Simulation summary

compound & case & functional & remark & result \\
\hline
α-cristobalite SiO2(101) with 2.4 OSiMe3 and 2.4 OH per nm² & surface Si atom (bonded to 4 O; 4.3 Å below the surface's top heavy atom; one of 4 alike) & r²SCAN ΔSCF on r²SCAN+rVV10 geometries & its lab check passed, but had no case like this; one of several forms of this termination & Si 2p3/2 photoelectron peak position on a vacuum-referenced binding-energy scale calibrated with one experimental line 107.73 eV; Si 2p3/2 binding energy shift relative to the substrate peak -0.12 eV; initial-state contribution to the substrate-referenced silicon 2p3/2 binding-energy shift -0.15 eV; final-state contribution to the Si 2p3/2 core-level shift relative to the substrate peak 0.03 eV \\
H–Si(100)(2×1) with one Si–H bond per dimer atom & surface Si atom (bonded to 3 Si, and to O of the adsorbate; level with the adsorbate-free surface's top heavy atom) beside reacted HCOOH (turned into CH3O2 (with H from the slab, on Si)), adsorbate coverage of 0.85 per nm² & r²SCAN ΔSCF on r²SCAN+rVV10 geometries & other products may be lower & BE(Si 2p3/2) relative to E$_{vac}$ of the surface prior to adsorption (single-line experimental calibration) 104.73 eV; Si 2p3/2 binding energy shift relative to the substrate peak 0.88 eV; initial-state contribution to the substrate-referenced silicon 2p3/2 binding-energy shift 0.53 eV; final-state contribution to the Si 2p3/2 core-level shift relative to the substrate peak 0.35 eV \\